Computed values

At the PET-OMAD-S (machine-learned potential) level, Ti3Pt3Ge2C in I-4m2 shows a volume of 16.2 Å³/atom.

According to r2SCAN, SiGe2S6 in Fdd2 has a volume of 27.5 Å³/atom.

At the r²SCAN+D3(BJ) level, RbHS in Cmcm, No. 63 (+2% biaxial strain in the (001) plane, other dimensions held) shows a static dielectric constant of 5.8.

At the r2SCAN level, Y4S3O4 in Amm2, No. 38 shows a hole mass (harmonic mean over directions) of 0.896 m_e.

According to TM, Sc6As3TeSe2 in C2/m has a volume of 21.0 Å³/atom.

According to r²SCAN+D3(BJ), Zr2S2SeTe in P3m1, No. 156 (+1.5% biaxial strain in the (0001) plane) has a density of states within about 0.2 eV of the Fermi level of 0.219 states/eV per atom, an energy relative to the unstrained cell of 4.066 meV/atom and a mean in-plane stress, positive in tension of 1.823 GPa.

According to LDA, PdAs2 in C2/c, No. 15 has a lowest optical phonon at the zone centre (negative if imaginary) of 67.79 cm⁻¹.

According to optPBE-vdW, MgV2Cl6 in C2/m, No. 12 (remark: not the ground state) has a net magnetic moment of 0.67 μB/atom.

According to OFR2, W2Ti4C5Si in P3m1, No. 156 has a density of states within about 0.4 eV of the Fermi level of 0.520 states/eV per atom.

At the PBEsol level, Mg3Pb4S7 in R-3m, No. 166 (+2.25% uniaxial strain along [0001], other dimensions held) shows a density of states within about 0.4 eV of the Fermi level of 0.051 states/eV per atom, an energy relative to the unstrained cell of 3.903 meV/atom and a uniaxial stress, positive in tension of 2.489 GPa.

At the r2SCAN level, Al3Ga5P3As4Sb in Pm, No. 6 shows a volume of 22.6 Å³/atom.

At the r2SCAN level, GaAl4Sb5 in I-4, No. 82 shows a hole mass (harmonic mean over directions) of 0.177 m_e.

According to SOGGA11, LiAg2SbS4 in I-4 (+1% uniaxial strain along [110]) has a volume of 25.8 Å³/atom.

At the optB86b-vdW level, ScTi2N2 in Immm, No. 71 shows a calculated band gap of 0.00 eV.

According to PBEsol, CsHF in C2/m (+0.75% uniaxial strain along [100]) has a volume of 22.9 Å³/atom.

At the GAM level, Cs2Co4Se3S in Amm2 shows a net magnetic moment of 1.00 μB/atom.

At the HSE06 level, Mg2Y6Ga3Si in I4mm (-0.8% biaxial strain in the (001) plane) shows a density of states within about 0.4 eV of the Fermi level of 0.479 states/eV per atom, an energy relative to the unstrained cell of 0.953 meV/atom and a mean in-plane stress, positive in tension of -0.691 GPa.

At the MS-PBEl level, RhPt in Pm-3m shows a volume of 14.6 Å³/atom.

At the r²SCAN+D3(BJ) level, SnGe3S8 in C2/m, No. 12 (on the lattice of SnPt3S8) shows a mean distance to the nearest neighbour of 2.447 Å and a mean distance from the Ge site to its 6 nearest neighbours of 2.446 Å.

At the MACE-MPA-0 (machine-learned potential) level, Mg2WAu3 in P4/mmm, No. 123 shows a volume of 17.1 Å³/atom.

According to PBEsol, Hf3PbO8 in I-42m, No. 121 has a highest zone-centre vibration of the computed cell of 678.8 cm⁻¹.

At the HSE06 level, Sn3Ge3S3TeSe2 in Cm, No. 8 (remark: doubtful: it includes the strain energy of another functional's geometry) shows an energy of mixing from SnGeSTe and SnGeSSe in the R3m structure of 0.696 meV/atom.

According to CHGNet 0.3.0 (machine-learned potential), TiTa2Nb3 in P4/mmm, No. 123 (+3% uniaxial strain along [110], other dimensions held) (remark: without LO-TO splitting) has a highest zone-center phonon frequency of 142 cm-1.

According to rVV10, Mg3BN3 in P4/mmm, No. 123 (-1% biaxial strain in the (001) plane) has an energy relative to the unstrained cell of 2.120 meV/atom and a mean in-plane stress, positive in tension of -2.864 GPa.

At the PET-OMat-S (machine-learned potential) level, TaNi6Sn in P4/mmm shows a volume of 12.6 Å³/atom.

At the PBEsol level, Y2Pt2Au in Immm, No. 71 (remark: doubtful: the average over energy may be far from the value at the Fermi level itself, and can even change the other way) shows a density of states within about 0.2 eV of the Fermi level of 0.474 states/eV per atom.

At the PET-OMat-S (machine-learned potential) level, Mg2BiN in R-3m, No. 166 shows a lowest optical phonon at the zone centre (negative if imaginary) of 32.86 cm⁻¹.

According to vdW-DF-cx, SrPdAg4 in P-6m2, No. 187 has a calculated band gap of 0.00 eV.

According to CHGNet 0.3.0 (machine-learned potential), Au2CrO2 in P-3m1 (+1% biaxial strain in the (0001) plane, other dimensions held) has a lowest optical phonon at the zone centre (negative if imaginary) of -31.19 cm⁻¹.

According to PBEsol, Pd7Ga in Fm-3m has a volume of 14.4 Å³/atom.

At the r2SCAN level, Na2TaBiO6 in R3, No. 146 (+1.6% biaxial strain in the (10-10) plane) shows a static dielectric constant of 41.2.

According to r²SCANh, K2GaF5 in P4/mmm, No. 123 (on the lattice of K2AlF5) has a calculated band gap of 8.09 eV.